Computed values

- layered hexagonal (held flat) Al0.75Sc0.25N with Zn on 6.25% of the cation sites and compensating vacancies on 2.08% of the N sites, stress-free, one quasi-random Al33Sc12Zn3N47 cell: DFT-LDA (remark: not checked against measurements) a-axis lattice constant 3.397 Å, lattice parameter c 4.195 Å
- gas-phase reaction HfI4 + H2O → HfI3(OH) + HI: ωB97M-V//PBE0-D3(BJ) (remark: not checked against measurements) ΔH_298K for the reaction -11.2 kJ mol⁻¹, ΔG$_r$ at 298 K and 1 bar -19 kJ mol⁻¹, ΔG$_r$ at 500 K and 1 bar -26 kJ mol⁻¹, ΔG$_r$ at 700 K and 1 bar -33 kJ mol⁻¹
- gas-phase dissociative ionization e⁻ + MoO2(acac)2 → MoO(acac)2⁺ + O + 2 e⁻, acac: acetylacetonato: PBE0-D3(BJ)//ωB97X-D3(BJ) (remark: not checked against measurements) reaction threshold energy from thermochemistry at 0 K 10.59 eV
- an O vacancy with added F near the interface of Si4O5N2 on Si(001), 0.3 Å into the amorphous Si4O5N2 from interface 1: HISS (remark: one site in one model; not checked against measurements) ΔE$_{pass}$ (molecular F$_2$ reference, E$_F$ at Si midgap, negative if exothermic) -3.95 eV, ΔE$_{rxn}$ for passivation (HF in, 1/2 H$_2$ out, E$_F$ at Si midgap, neg. = exothermic) -0.91 eV
- clean W(110) vs. a-Si$_3$N$_4$ bearing 4.3 NH$_2$/nm² and 4.3 NH/nm², initial uptake of MoF6 after the inhibitor bis(dimethylamino)dimethylsilane (100 Pa; a layer with a one-molecule gap in each cell wherever it stays), 10 Pa precursor partial pressure: transition-state theory on rev-vdW-DF2//r2SCAN+rVV10 (no better than guessing on published processes) (remark: this method missed its lab check on sticking probabilities; first steps on ideal surfaces, not a film's selectivity; one patch of a glass that a learned potential made; the slab has a lower form; this approach missed its lab check on selectivity; uptake on W(110) may be too high) log10(R_W(110)/R_Si$_3$N$_4$) for uptake at 250 °C 2.2, log10(R_W(110)/R_Si$_3$N$_4$) for uptake at 400 °C 2.9, log10(R_W(110)/R_Si$_3$N$_4$) for uptake at 550 °C 3.3
- wurtzite AlN with 2.08% Li and 4.17% Hf on the cation sublattice, no applied stress, one SQS realization with cell contents Al$_{45}$Hf$_2$LiN$_{48}$: r2SCAN+rVV10 mean Z*$_⊥$(N), perpendicular to c -2.55 e, mean c-axis Born effective charge of N -2.72 e
- MgAl2O4 spinel (Fd-3m), Cr on Mg's site, with the pure elements as reservoirs: rev-vdW-DF2 with HSE06 band edges (remark: not checked against measurements) formation energy for E$_F$ in the middle of the band gap 3.62 eV, thermodynamically stable charge state at E$_F$ = E$_{VBM}$ + E$_g$/2 1 e
- gas-phase ion-pair formation e⁻ + OPh → Ph⁺ + O⁻ + e⁻, parent molecule: phenoxyl radical: r2SCAN-D4//ωB97X-D3(BJ) (remark: not checked against measurements) reaction threshold energy from thermochemistry at 0 K 12.22 eV
- OH adsorbed on hydroxylated monoclinic HfO2(-111), with 2.3 terminal OH and 2.3 bridging OH per nm², coverage 0.76 per nm², intact: HSE06-D3//r2SCAN+rVV10 (remark: not checked against measurements) ΔE$_{ads}$ (negative means binding) -1.40 eV
- gaseous Ru(N2), name: (dinitrogen)ruthenium: ωB97M-V//ωB97X-D3(BJ) (remark: spin-contaminated) Ru 5s character of the excess-electron orbital in the relaxed anion 82 %, Ru 4d character of the excess-electron orbital in the relaxed anion 9 %, contribution from outside the free atoms' occupied shells to the extra electron's orbital in the optimised anion 7 %, √⟨r²⟩ of the excess-electron orbital at the anion's equilibrium structure 2.5 Å
- otherwise H-covered Si(110), band of the umbrella of GeH3 bonded to Si (one mode per cell) at the reacting site before the step GeH3* → GeH* + H2(g) (at two bonded surface atoms (Si-GeH3 and Si-H)), 1.3 nm² cell: r2SCAN+rVV10 harmonic wavenumber 784 1/cm, harmonic frequency with H replaced by D 562 1/cm
- the reaction HCl* → Cl* + H* on Rh(111) precovered with 7.0 Cl per nm², 1.01 nm² cell: optB88-vdW//rev-vdW-DF2 (remark: not checked against measurements) reaction energy for separately adsorbed reactants and products -0.23 eV
- elementary step *EtCp → *cyclo[C(CH$_2$CH$_2$)CHCHCHCH] + *H over Ru(10-11): rev-vdW-DF2 (remark: not checked against measurements) reaction energy for separately adsorbed reactants and products -0.31 eV
- Mo(cyclo[CCHCHCHCH])Cp adsorbed on Mo/N-terminated β-Mo2N(001): rev-vdW-DF2 (remark: this method missed its lab check) E$_{form}$ (ref. Mo(s), CH$_4$(g), H$_2$(g)) 8.86 eV
- hydrolytic cleavage of the Ge–O bond in a Ge(OH)$_2$F-OSiH$_3$ cluster representing the oxide of SiGe in water, +3 explicit H2O, pure H2O, associative: r2SCAN-D4/SMD//B3LYP-D4 (remark: this method missed its lab check) free energy of the pre-reaction complex with respect to the isolated reactants at 25 °C 4.4 kJ mol⁻¹, first transition-state free energy referenced to the reactants at infinite separation (germanium–oxygen bond formation, 25 °C) 14.5 kJ mol⁻¹, ΔG(INT1, adduct) at 25 °C relative to separated reactants -10.9 kJ mol⁻¹, Gibbs free energy change from the separated reactants to the second intermediate, an adduct, at 25 °C 1.4 kJ mol⁻¹, free energy of adduct intermediate IM3 with respect to the isolated reactants at 25 °C 6.5 kJ mol⁻¹, ΔG$_{TS4}$ relative to the sum of the isolated reactants (Ge-O scission, T = 25 °C) 19.3 kJ mol⁻¹
- amorphous Al$_2$O$_3$ surface with an OH density of 7.2 nm⁻², MoO2Cl2 adsorbed on a full inhibitor layer of 1,2,4-triazole (bound by triazole + OH* → C2H2N3* + H2O; 2.7 per nm²), less one molecule per cell,, 1.11 nm² surface unit cell, gas-phase pressure of 10 Pa: transition-state theory on rev-vdW-DF2//r2SCAN+rVV10 (remark: not checked against measurements; one patch of a glass that a learned potential made; the slab has a lower form; with estimated vibrations) lg θ$_{eq}$ for molecular adsorption at 400 °C, with no reactions considered -3.5
- trigonally bonded (sp²) a-BN, one He atom, at the minimum-energy site of one simulation cell, centre 3.08 Å from the closest atom of the guest-free glass, closest contact He···B = 3.08 Å: r2SCAN+rVV10 (remark: not checked against measurements; the glass is a bond-switching model) incorporation energy relative to the isolated gas species (negative if bound) -0.06 eV, ΔZPE of dissolution 0.01 eV
- 4H-carborundum (P6$_3$mc, No. 186), pair made of a P substitutional on Si and a C self-interstitial, 4H polytype, charge 0, Cs symmetry, local vibrational mode: the 2nd highest of 4, shared by the defect's C and P: r2SCAN meta-GGA (remark: may lie within the host's longitudinal optical band) harmonic wavenumber 1000 1/cm, ω$_{harm}$ (¹²C → ¹³C at the defect's C) 984 1/cm, harmonic wavenumber for ¹²C → ¹³C substitution at a site 1.40 Å from the C atom of the defect 988 1/cm
- electron-attachment-induced fragmentation of vapor-phase IrOCl4 into IrCl4⁻ and neutral O: PBE0-D3(BJ)//ωB97X-D3(BJ) (remark: not checked against measurements) reaction threshold energy from thermochemistry at 0 K -1.49 eV
- one adsorbed Cu atom on an Ta(110) substrate: transition-state theory on r2SCAN+rVV10 (remark: this method missed its lab check on barriers) single-path hopping rate in the most favourable direction at 25 °C 5.2e+06 s⁻¹, single-path hopping rate in the most favourable direction at 100 °C 6.2e+07 s⁻¹, single-path hopping rate in the most favourable direction at 250 °C 1e+09 s⁻¹, single-path hopping rate in the most favourable direction at 400 °C 5e+09 s⁻¹
- interstitial H near the interface of pseudomorphic Al0.5Ga0.5N on GaN(0001), 5.3 Å into the GaN from interface 1, the Ga face, (0001), of GaN against Al0.5Ga0.5N, bonded to 1 N at charge +1, bonded to 3 Ga at charge -1: HISS (remark: one site in one model; the same calculation in HSE06 missed its lab check) defect transition level (+1/-1) above E$_V$ of GaN 3.39 eV
- Ag (metallic silver) (Fm-3m, No. 225), Mg solute–vacancy exchange jump into a neighboring Ag site, jump vector (0, 0.5, 0.5) in fractional coordinates, jump length 2.9 Å: r2SCAN meta-GGA (remark: not checked against measurements) activation barrier for the jump 0.39 eV
- hydroxylated beta-Ga$_2$O$_3$ (010) surface with 5.8 terminal and 5.8 bridging OH groups per square nanometre, reaction O-ZnEt* + H2O → O-Zn(OH)* + C2H6 (co-reactant's ligand exchange; following O-H* + ZnEt2 → O-ZnEt* + C2H6; the grafted Zn is bonded to one O and two OH of the surface), 1.37 nm² supercell: transition-state theory on HSE06-D3(BJ)//r2SCAN+rVV10 (remark: r2SCAN+rVV10 missed its lab check on barriers; the barrier may be largely the molecule's release from another site) log10 of the reaction rate per free site in s⁻¹ from the gas at 1 Torr and 100 °C 3.6, log10 of the reaction rate per free site in s⁻¹ from the gas at 1 Torr and 200 °C 3.1, log10 of the reaction rate per free site in s⁻¹ from the gas at 1 Torr and 300 °C 2.8, log10 of the reaction rate per free site in s⁻¹ from the gas at 1 Torr and 400 °C 2.6, log10 of the surface reaction rate constant in s⁻¹, starting from the adsorbed state, at 100 °C 5.9, log10 of the surface reaction rate constant in s⁻¹, starting from the adsorbed state, at 200 °C 7.3
- SiHBr$_2$ adsorbed on the Si-terminated HfSi(210) surface (b < c < a): rev-vdW-DF2 (remark: some starts fell apart, so it may be short-lived) minimum bond length from adsorbed-species bromine to surface hafnium 2.75 Å, minimum bond length from adsorbed-species silicon to surface hafnium 2.62 Å, largest Br-Si bond length inside the adsorbate 2.49 Å, Si–H bond length in the adsorbate 1.51 Å